Simulation summary

formula	symmetry	case	functional	result
Co2Ni	P-3m1, No. 164	-	SevenNet-0 (machine-learned potential)	shear modulus (VRH average) 69.00 GPa; isotropic Young's modulus in the Voigt–Reuss–Hill (VRH) scheme 182.9 GPa; C11 295.3 GPa; C12 141.9 GPa; C13 99.44 GPa; C33 297.5 GPa
(001)-oriented trirutile-type MgTa2O6 surface	-	t_film = 13.9 Å	HSE06@PBE	CBM depth below vacuum 4.07 eV